First-principles data

- α-quartz SiO2(0001) with 9.7 geminal silanols per nm², etch step (*O)SiF3 + H(g) → *O• + SiHF3(g) (H• breaking the last Si-O back bond, from the Si side; once the site has reacted with 1 HF), 1.44 nm² cell: transition-state theory on r²SCAN+rVV10 (remark: this method missed its lab check on barriers; a lower path may exist; semilocal DFT tends to lower or remove radicals' barriers; the products lie above the transition state) log₁₀[r(1 Torr, 25 °C)/s⁻¹] for reaction from the gas phase (r per free site) -25.9, log₁₀[r(1 Torr, 250 °C)/s⁻¹] for reaction from the gas phase (r per free site) -12.6, log₁₀[r(1 Torr, 600 °C)/s⁻¹] for reaction from the gas phase (r per free site) -5.6